DFT results

With r2SCAN+rVV10, we obtain for K2MgTe2 (Ibam) an enthalpy of formation of -1.2 eV atom⁻¹.
With DFT-r2SCAN, we obtain for Sc<sub>5</sub>BSe<sub>4</sub> (I4/m) a position of the reflectivity dip of 410 nm and a reflectance at the dip of 25 %.
Calculations on Ba3Fe2WO9 (P-3m1) with r2SCAN+U yield a magnetic moment per atom of 0.0 μB per atom.
Calculations on the 99Ru Mössbauer spectrum of TiRuZn4 (F-43m) with DFT-r2SCAN yield an isomer shift (IS) at the Ru site relative to Ru metal of -0.60 mm/s and a quadrupolar coupling constant at the Ru nucleus of 0.00 mm/s.
Calculations on Sn<sub>2</sub>SbTe<sub>4</sub> (Cmmm) with r2SCAN+rVV10 yield a DOS(E<sub>F</sub>) (with SOC) of 0.53 per eV per atom.
Calculations on K<sub>2</sub>N<sub>2</sub>SO<sub>5</sub> (Pnma) with r2SCAN shifted to the HSE06 gap yield a n<sub>a</sub>(589 nm) of 1.75, an index of refraction for b-polarized light (589 nm) of 1.54 and a refractive index along the c axis at 589 nm of 1.78.
With GW (G0W0 from r2SCAN), we obtain for SrMo<sub>2</sub>O<sub>11</sub>Se<sub>2</sub> (P-1) a calculated bandgap energy of 4.6 eV.
Calculations on PtNiCo<sub>6</sub> (C2/m) with DFT-r2SCAN yield a calculated bandgap energy of 0.0 eV.
With DFT-r2SCAN, we obtain for ScGdGeH (I4/mmm) a magnitude of the Ge quadrupole coupling constant of 13.2 MHz, a frequency of the uppermost Ge NQR line of 2.20 MHz, an EFG V<sub>zz</sub> (H) of -0.16 ×10²¹ V/m², an asymmetry parameter η of the H EFG tensor of 0.00, a magnitude of the H quadrupole coupling constant of 0.011 MHz and a frequency of the uppermost H NQR line of 0.009 MHz.
Calculations on RhCo<sub>5</sub>Sc<sub>6</sub> (Cmmm) with r2SCAN + spin-orbit coupling yield a m<sub>orb</sub>(Rh) for M ∥ b of 0.006 μB and a Rh orbital moment for magnetization along the a axis of 0.006 μB.
Calculations on Cd<sub>2</sub>BaSbP (P3m1) with r2SCAN+rVV10 yield a mean Bader basin volume V<sub>Bader</sub> of Ba of 27.8 Å³, a mean Bader basin volume V<sub>Bader</sub> of Cd of 23.1 Å³, a mean Bader basin volume V<sub>Bader</sub> of Sb of 38.5 Å³ and a mean Bader basin volume V<sub>Bader</sub> of P of 31.1 Å³.
Calculations on InYCa<sub>2</sub>O (P4/mmm) with DFT-r2SCAN yield an ω<sub>p</sub> of 0.89 eV, an rms Fermi velocity ⟨v_F²⟩^(1/2) of 3.04 ×10⁵ m/s, a ρ<sub>0λ</sub> product of 213 ×10⁻¹⁶ Ω m², a lowest plasma frequency ω<sub>p</sub> of 0.54 eV, a plasma frequency along the direction where it is highest of 1.02 eV and a resistivity–mean free path product along the best axis of 165 ×10⁻¹⁶ Ω m².
With DFT-r2SCAN, we obtain for Sc<sub>2</sub>Gd<sub>2</sub>Ge<sub>2</sub>O (I4/mmm) an enthalpy of formation of -1.7 eV atom⁻¹.
With r2SCAN+rVV10, we obtain for C<sub>3</sub>H<sub>5</sub>ClCu<sub>2</sub>N<sub>4</sub>S (C2/c) a bulk elastic modulus of 30 GPa.
Calculations on AgAu2In2 (P4/mbm) with DFT-r2SCAN yield a bandwidth of hyperbolic dispersion of 0.00 eV and an avg. Im ε<sub>inter</sub> for λ from 800 to 2500 nm of 47.
Calculations on Ga<sub>2</sub>CuY (Cmmm) with DFT-r2SCAN yield a bandwidth of hyperbolic dispersion of 0.00 eV and an avg. Im ε<sub>inter</sub> for λ from 800 to 2500 nm of 22.
Calculations on Ga<sub>5</sub>Sr<sub>3</sub> (Cmcm) with DFT-r2SCAN yield an ε<sub>2</sub>^inter(3 eV) of 15 and an ε<sub>2</sub>^inter(5 eV) of 4.2.
With DFT-r2SCAN, we obtain for PtRh<sub>5</sub>Ti<sub>2</sub> (Pbam) an absorption cross section per particle volume (C<sub>abs</sub>/V) for a small sphere immersed in water, 400 to 700 nm of 6.2 μm²/μm³ and an absorption cross section per particle volume (C<sub>abs</sub>/V) for a small sphere immersed in water, 700 to 1350 nm of 2.8 μm²/μm³.
Calculations on TaFeRbSe<sub>3</sub> (P2<sub>1</sub>/m) with DFT-r2SCAN yield a mean atoms-in-molecules (AIM) charge on Rb of 0.81 e, a mean atoms-in-molecules (AIM) charge on Fe of 0.49 e, a mean atoms-in-molecules (AIM) charge on Ta of 1.67 e and a mean atoms-in-molecules (AIM) charge on Se of -0.99 e.
Calculations on YBa<sub>2</sub>CsBr<sub>8</sub> (P2/m) with r2SCAN+rVV10 yield a magnitude of the Ba quadrupole coupling constant of 40.1 MHz, a frequency of the uppermost Ba NQR line of 20.6 MHz, an EFG V<sub>zz</sub> (Y) of 4.84 ×10²¹ V/m² and an asymmetry parameter η of the Y EFG tensor of 0.45.
Calculations on WRhCr<sub>2</sub>O<sub>8</sub> (Cmmm) with r2SCAN+U yield an energy above the convex hull of 23 meV per atom and a density of 6.91 g/cm^3.
Calculations on SnRh<sub>4</sub>Ca<sub>2</sub>Sb<sub>3</sub> (P-4m2) with DFT-r2SCAN yield an ε<sub>2</sub>^inter(0.5 eV) of 65, an ε<sub>2</sub>^inter(0.75 eV) of 51, an ε<sub>2</sub>^inter(1 eV) of 37, an ε<sub>2</sub>^inter(1.25 eV) of 24, an ε<sub>2</sub>^inter(1.5 eV) of 19 and an ε<sub>2</sub>^inter(2 eV) of 10.
Calculations on AlNi<sub>3</sub>Ti<sub>2</sub> (P4/mmm) with DFT-r2SCAN yield a magnitude of the Al quadrupole coupling constant of 3.31 MHz and a frequency of the uppermost Al NQR line of 0.992 MHz.
With r2SCAN+rVV10, we obtain for Bi4Te3 (R-3m) a CIELAB lightness of 87, an a* coordinate in CIELAB color space of -2, a CIE 1976 b* coordinate of -4 and a C* of 5.